1. tetragonal B2BaIr2 (I4/mmm): r2SCAN ωp 3.2 eV, RMS Fermi speed 0.57 ×10⁶ m/s, ω_log 24 meV, α²F(ω)/ω-weighted RMS phonon energy 37 meV, product λ⟨ω²⟩ of electron-phonon coupling strength and mean-square phonon energy 420 meV², energy below which phonons contribute 50% of the EPC constant λ 23 meV
2. ZrNb(PO4)3 (R3c): r2SCAN largest component of the Pockels tensor 2.71 pm/V, max. electro-optic FOM (n³r) 14.4 pm/V, maximum electro-optic figure of merit n³r/ε (ε along the field) 1.41 pm/V
3. rhombohedral BiCaO3 (R3): r2SCAN with spin–orbit coupling (remark: The undoped crystal's own electrons and holes change the coefficient by 10 μV/K or more up to 10¹⁹ per cm³ at 900 K, and the second set's often at heavier doping and lower temperature too. Those values hang on the gap, and on giving electrons and holes the same relaxation time. r2SCAN usually makes a gap too narrow. HSE06 gives these bands a gap of 1.66 eV) intrinsic S at 600 K -428 μV K⁻¹, intrinsic S at 900 K -312 μV K⁻¹
4. orthorhombic AlO4V (Cmcm): r2SCAN enthalpy of formation -2.84 eV/atom
5. hexagonal BeCrNd3S7 (P6_3), at a temperature of 600 K: r2SCAN cubic anharmonicity of the forces at classical thermal amplitudes as a percentage of the harmonic term 25, four-phonon percentage of the total scattering rate of heat-carrying phonons 7, coherences' conductivity κC as a percentage of total lattice thermal conductivity 19
6. hexagonal CsS2Sm (P6_3/mmc), hole carriers: r2SCAN with spin–orbit coupling thermoelectric power at 900 K and a carrier density of 1e+18 cm⁻³ 766 μV K⁻¹, thermoelectric power at 900 K and a carrier density of 1e+19 cm⁻³ 568 μV K⁻¹, thermoelectric power at 900 K and a carrier density of 1e+20 cm⁻³ 372 μV K⁻¹, thermoelectric power at 900 K and a carrier density of 1e+21 cm⁻³ 196 μV K⁻¹
7. triclinic C3H12NNaO8P2 (P-1), hole carriers: HSE06 with spin–orbit coupling (remark: The holes are so heavy that they may hop rather than move in bands, which the calculation assumes) thermoelectric power at 900 K and a carrier density of 1e+18 cm⁻³ 734 μV K⁻¹, thermoelectric power at 900 K and a carrier density of 1e+19 cm⁻³ 536 μV K⁻¹, thermoelectric power at 900 K and a carrier density of 1e+20 cm⁻³ 336 μV K⁻¹, thermoelectric power at 900 K and a carrier density of 1e+21 cm⁻³ 124 μV K⁻¹
8. Sr3Sc(BO3)3 (R-3), holes: r2SCAN with spin–orbit coupling (remark: The holes are so heavy that they may hop rather than move in bands, which the calculation assumes) thermoelectric power at 900 K and a carrier density of 1e+18 cm⁻³ 837 μV K⁻¹, thermoelectric power at 900 K and a carrier density of 1e+19 cm⁻³ 639 μV K⁻¹, thermoelectric power at 900 K and a carrier density of 1e+20 cm⁻³ 440 μV K⁻¹, thermoelectric power at 900 K and a carrier density of 1e+21 cm⁻³ 240 μV K⁻¹
9. BaRu(BO3)2 (R-3): r2SCAN (remark: has imaginary modes; without LO-TO splitting) highest Γ-point phonon frequency 1190 cm-1
10. orthorhombic C8H18BrLiN2O4 (Fdd2): r2SCAN+rVV10 (remark: without LO-TO splitting) highest Γ-point phonon frequency 3167 cm-1
11. cubic HfS2 (Fd-3m): r2SCAN with spin–orbit coupling (remark: The undoped crystal's own electrons and holes change the coefficient by 10 μV/K or more up to 10¹⁸ per cm³ at 900 K, and the second set's often at heavier doping and lower temperature too. Those values hang on the gap, and on giving electrons and holes the same relaxation time. r2SCAN usually makes a gap too narrow. HSE06 gives these bands a gap of 1.37 eV) undoped thermopower S at 600 K with relaxation time inversely proportional to the DOS -700 μV K⁻¹, undoped thermopower S at 900 K with relaxation time inversely proportional to the DOS -491 μV K⁻¹
12. tetragonal Ca4GeSe5 (I4): r2SCAN+rVV10 largest phonon frequency in the Brillouin zone 259 cm-1, frequency of the highest longitudinal optical (LO) mode at the Γ point 259 cm-1, mean phonon frequency 145 cm-1, TD derived from the average phonon frequency 277 K, width of the largest phonon bandgap 0 cm-1, phonon zero-point energy EZP 26.9 meV/atom